Computed values

Crystal  Space group  System  Functional  Remark  Result
atomic chlorine adsorbed as a layer on Co(0001)  -  in-plane cell area 0.85 nm²  RPBE//rev-vdW-DF2  not checked against measurements  E_form per adsorbate (mean, 9.4 nm⁻², Cl2(g) reference) -1.51 eV; E_form per adsorbate (mean, 10.6 nm⁻², Cl2(g) reference) -1.30 eV; E_form per adsorbate (mean, 14.1 nm⁻², Cl2(g) reference) -0.53 eV
GeAsSe  Pnna  F on Se's site  DD-RSH-CAM  a charge may not be stable; this method missed its lab check on levels  PL FWHM (300 K, hole capture, initial charge 0) 0.45 eV
a-Si3N4 with 4.3 NH2/nm² and 4.3 NH/nm²  -  C atom (bonded to 3 H and N; C-N 1.46 Å) of intact adsorbed Zr(NMe2)4, areal coverage of 0.86 per square nanometer  r2SCAN on r2SCAN+rVV10 geometries  one small patch, and a learned potential made the glass; the surface is metastable, as it has a lower form; partly dissociated, with a bond stretched by over 18%; a bond of the surface opens  Bader effective charge of carbon in the ground state 0.33 e; atoms-in-molecules (AIM) charge on C with the core vacancy present and its charge counted -0.78 e; Bader electrons gained by the adsorbate upon core-hole creation (overestimates the charge transfer) 0.10
gaseous Zr(NEtMe)3  -  name: tris(ethylmethylamido)zirconium  binary-encounter-Bethe (BEB) theory on Hartree-Fock orbitals with an ωB97M-V threshold  not checked against measurements; Hartree-Fock's electronic state may differ from DFT's  Maxwellian EII rate coefficient at kT_e = 2 eV 2.9e-15 m³/s; Maxwellian EII rate coefficient at kT_e = 3 eV 1.3e-14 m³/s; Maxwellian EII rate coefficient at kT_e = 5 eV 5.8e-14 m³/s; Maxwellian EII rate coefficient at kT_e = 10 eV 2.6e-13 m³/s
the gas-phase dissociative electron attachment e⁻ + ZnH(SiMe3) → Zn(SiMe3)⁻ + H  -  -  PBE0-D3(BJ)//ωB97X-D3(BJ)  not checked against measurements  thermodynamic energy threshold E_thr at 0 K 2.26 eV
Si22C22O33H66 model of organosilicate glass (SiCOH) with a methyl-to-silicon ratio of 1  -  one H2 molecule, lowest-energy solute site in one amorphous cell, centred 2.46 Å from the nearest atom of the solute-free host, minimum solute–host separation r(H–H) = 2.63 Å  r2SCAN on r2SCAN+rVV10 geometries  not checked against measurements; the glass is a bond-switching model  insertion energy (from the gas phase, negative when bound) -0.03 eV
Ta (tantalum)  Im-3m  Ag_Ta at the (112) CTB, laterally displaced from the ideal structure  RPBE on r2SCAN geometries  not checked against measurements  E_seg at the site nearest the fault plane, negative for binding -0.015 eV
gas-phase dissociative electron attachment e⁻ + AgCp → Ag + Cp⁻  -  -  PBE0-D3(BJ)//ωB97X-D3(BJ)  not checked against measurements  thermodynamic energy threshold E_thr at 0 K -0.30 eV
a single Ru adatom on one layer of pseudomorphic W on Mo(110)  -  -  r2SCAN+rVV10  not checked against measurements; the added element's arrangement is assumed  activation energy for adatom hopping along the easiest direction 0.860 eV
AlN  P63mc  ordered alloy with C on 1 of 8 N sites, wurtzite structure, neutral Al8N7C cell of symmetry Cm, in shear on (10-10) along [-12-10], other stresses relaxed  DFT-PBEsol  not checked against measurements; the magnetic moment jumps along the path; the cell distorts with no load, and only one orientation of that was followed; earlier instabilities weren't tested  ideal shear strength (ISS) taken as the first peak in true stress 13.6 GPa; γ_eng at τ_peak 21 %; change in ideal shear strength relative to the pure host -19.0 %
the reaction cyclo[C(CH)CCHCHCH]* → cyclo[C(CH)CCCHCH]* + H* on Si-terminated PtSi(011) (axes b < a < c)  -  -  optB88-vdW//rev-vdW-DF2  the same calculation in rev-vdW-DF2 missed its lab check  forward activation barrier from the adsorbed reactant 2.22 eV
amorphous phase of In-Ga-Zn-O with 2:3:1 cation stoichiometry  -  Ga atom (neighbours O at 1.78, 1.94 and 1.95 Å; H at 1.54 Å; nearest metal Ga at 3.08 Å; 1.54 Å from the defect) at interstitial H (charge -1; as H on metal; nearest metals Ga at 1.5 Å, Ga at 1.9 Å, Ga at 3.1 Å, Ga at 3.6 Å and In at 3.8 Å)  r2SCAN ΔSCF  not checked against measurements; a learned potential made the glass; usually not the lowest form at this charge; includes a lasting rearrangement of the glass; without the cell's charged background, about 0.2 eV higher per unit of positive charge  Ga 2p core-level shift (CLS) from the mean Ga binding energy in the pristine film -0.10 eV